Calculated properties

| Formula | Space group | Theory | Bulk modulus B [GPa] |
|---|---|---|---|
| CaBiN | Pmmn | PET-OMAD-S (machine-learned potential) | 52 |